Calculated properties

## quartz (silica) (P3<sub>2</sub>21), Sc-for-Si substitution (ScSi), charge +1, spin 1, about C1 symmetry, nucleus: O with 2 Si at 1.62 Å, 5.2 Å from the atom with the most spin
HSE06 results
remark: a lower, rearranged state exists
integrated p spin density inside the atomic PAW sphere: 0.095 electrons

## m-hafnium oxide, Ru-for-Hf substitution (RuHf), charge +1, spin 3/2, about C1 symmetry, nucleus: O with 1 Ru at 1.87 Å and 2 Hf at 2.13 to 2.20 Å, 1.87 Å from the atom with the most spin
HSE06 results
integrated p spin density inside the atomic PAW sphere: 0.158 electrons

## α-alumina, Ge-vacancy pair (GeAl–VAl), charge +1, spin 3/2, about C3 symmetry, nucleus: O with 4 Al at 1.86 to 2.04 Å, 2.28 Å from the atom with the most spin, mean of 3 alike
HSE06 results
remark: a state with opposed spins is lower; the ground state is unsure
integrated p spin density inside the atomic PAW sphere: 0.131 electrons

## beta-silicon nitride, Fe-for-Si substitution (FeSi), charge -1, spin 5/2, about Cs symmetry, nucleus: N with 2 Si at 1.69 Å and 1 Fe at 1.90 Å, 1.9 Å from the atom with the most spin
HSE06 results
integrated p spin density inside the atomic PAW sphere: 0.099 electrons

## monoclinic gallium oxide, Cu-for-Ga substitution (CuGa), charge -1, spin 1/2, on the Ga site with 6 O at a mean 2.00 Å, about C1 symmetry, nucleus: O with 2 Ga at 1.80 to 1.88 Å and 1 Cu at 2.08 Å, 2.08 Å from the atom with the most spin
HSE06 results
integrated p spin density inside the atomic PAW sphere: 0.016 electrons

## monoclinic ordered Hf<sub>0.5</sub>Zr<sub>0.5</sub>O<sub>2</sub> (Pc), Ti-for-Hf substitution (TiHf), polar orthorhombic phase, Hf and Zr in alternate (001) planes, charge +1, spin 1/2, about C1 symmetry, nucleus: O with 1 Hf at 2.13 Å, 1 Ti at 2.14 Å, 1 O at 2.29 Å and 1 Zr at 2.29 Å, with the most spin
HSE06 results
remark: a lower, rearranged state exists
integrated p spin density inside the atomic PAW sphere: 0.509 electrons

## c-boron nitride, B vacancy (VB), charge -2, spin 1/2, about C3v symmetry, nucleus: N with 3 B at 1.52 Å, with the most spin
HSE06 results
integrated p spin density inside the atomic PAW sphere: 0.482 electrons

## monoclinic IGZO (P2/m), Pt-for-Ga substitution (PtGa), Ga and Zn ordered in rows, charge +2, spin 1/2, about C1 symmetry, nucleus: O with 1 Pt at 1.91 Å, 1 Ga at 1.93 Å and 1 Zn at 2.13 Å, 1.91 Å from the atom with the most spin
HSE06 results
integrated p spin density inside the atomic PAW sphere: 0.110 electrons

## wurtzite ZnO (P63mc), N on O's site next to a vacancy of Zn, charge -2, spin 1/2, about Cs symmetry, nucleus: O with 4 Zn at 1.95 to 2.03 Å, 3.06 Å from the atom with the most spin, mean of 2 alike
HSE06 results
integrated p spin density inside the atomic PAW sphere: 0.015 electrons

## sinoite (disilicon dinitride oxide), P-H pair (P<sub>Si</sub>–H<sub>i</sub>), charge +1, spin 1/2, about C1 symmetry, nucleus: O with 1 P at 1.55 Å and 1 Si at 1.68 Å, 2.4 Å from the atom with the most spin
HSE06 results
remark: this charge is never the stable one
integrated p spin density inside the atomic PAW sphere: 0.016 electrons

## wurtzite aluminum nitride, Al vacancy (VAl), charge -1, spin 1, about Cs symmetry, nucleus: N with 4 Al at 1.89 to 1.93 Å, 2.88 Å from the atom with the most spin, mean of 3 alike
HSE06 results
integrated p spin density inside the atomic PAW sphere: 0.026 electrons

## wurtzite gallium nitride, Sb-for-N substitution (SbN), charge +1, spin 1/2, about C1 symmetry, nucleus: N with 4 Ga at 1.91 to 1.98 Å, 3.26 Å from the atom with the most spin
HSE06 results
integrated p spin density inside the atomic PAW sphere: 0.062 electrons

## monoclinic zirconia, O interstitial (O<sub>i</sub>), charge +1, spin 1/2, about C1 symmetry, nucleus: O with 1 O at 1.36 Å and 3 Zr at 2.20 to 2.38 Å, 1.36 Å from the atom with the most spin
HSE06 results
remark: this charge is never the stable one
integrated p spin density inside the atomic PAW sphere: 0.143 electrons